Co1 Ni1 Si4 (R-3m), Pt substituting for Ni, sublattice concentration 1/4 by optB88-vdW (remark: doubtful: it includes the strain energy of another functional's geometry) -> substitutional energy 0.16 eV
chalcopyrite MgGeP$_2$, Sb substituting for Ge, sublattice concentration 1/8 by GGA-PBEsol -> substitutional energy 1.46 eV
B2 C2 Y1 (P4/mbm), La substituting for Y, sublattice concentration 1/8 by PET-OMAD-S (machine-learned potential) -> substitutional energy 1.07 eV
Al1 N3 Sc2 (P-3m1), C substituting for N (next to 3 Al and 3 Sc), sublattice concentration 1/12 by GGA-PBEsol -> substitutional energy 4.16 eV